First-principles data

B3LYP-D4/C-PCM with no outer waters gives [Cu(C<sub>3</sub>H<sub>4</sub>N<sub>2</sub>)(OH)(H<sub>2</sub>O)<sub>3</sub>]⁺ dissolved in water (square pyramidal, doublet, ligand bound by 1 ring N, protonated at ring N; ligand, in any protonation state: imidazole) a length of the bond between Cu and the ring N of the ligand of 1.986 Å, a Cu–OH distance of 1.901 Å, a d<sub>min</sub>(Cu–OH2) of 2.077 Å and a maximum Cu–O(water) bond length of 2.362 Å.